Formula  Space group  Theory  Remark  Result
LiTeO3F  C2/m, #12  SevenNet-l3i5+D3(BJ) (machine-learned potential)  doubtful: it relaxed to a cell whose proportions differ from the given one's by over 8%; without LO-TO splitting  maximum zone-center phonon frequency (no LO-TO splitting) 846 cm-1
Mg3Te2Se  Immm  DFT-PBEsol  -  heat of formation -0.95 eV/atom
Pd3PtAg2S6  P-3m1, #164  LMBJ  doubtful  electron band mass 0.38 m_0
ScZnAlO4  R3m, #160  DFT-PBEsol  -  B0 186 GPa